Simulation summary

Q: What does PBE+D3(BJ) give for a 2D sheet of rhombohedral CuAl$_{2}$S$_{4}$ (No. 160) (1L)?
A: The density of electronic states g(E) within roughly 0.2 eV on either side of the Fermi level is 0.345 states/eV per atom.

Q: What does PW91 give for the (001) surface of β-MoB (Cmcm) (9.2 Å film)?
A: The density of electronic states g(E) within roughly 0.2 eV on either side of the Fermi level is 0.640 states/eV per atom.

Q: What does DFT-PBEsol give for the monoclinic TiNbGe$_{2}$Si$_{2}$(100) surface (No. 5) (thickness t = 8.5 Å)?
A: The density of electronic states g(E) within roughly 0.2 eV on either side of the Fermi level is 0.582 states/eV per atom.

Q: What does DFT-PBE give for a thin film exposing the (100) face of RuCoGeSi (~14 Å thick, indexed on the ordered crystal's axes, outermost Ge replaced by Pd)?
A: The density of electronic states g(E) within roughly 0.2 eV on either side of the Fermi level is 0.728 states/eV per atom, the spin polarization near E$_{F}$ is -17.36 % and the maximum site-projected spin moment is 1.177 Bohr magnetons.